Calculated properties

Task: estimate the harmonic transition-state theory on r²SCAN+rVV10//rev-vdW-DF2 result for Si2H6* + Cl* → SiH3SiH2* + HCl* on the Si-terminated IrSi(011) surface (b < a < c) (remark: the same calculation in rev-vdW-DF2 missed its lab check on barriers).
Answer: log10 of the forward rate constant in s⁻¹ (200 °C, per site at unit coverages) -0.2, log10 of the forward rate constant in s⁻¹ (300 °C, per site at unit coverages) 2.0 and log10 of the forward rate constant in s⁻¹ (400 °C, per site at unit coverages) 3.6

Task: estimate the DFT-HSE06 result for a V_O + NH complex near the a-HfO2/a-In2O3 interface (1.0 Å into the amorphous HfO2 from interface 1) (remark: one site in one model; the passivant doesn't stay bonded at the defect).
Answer: net spin moment (charge state +2) 0.00 μB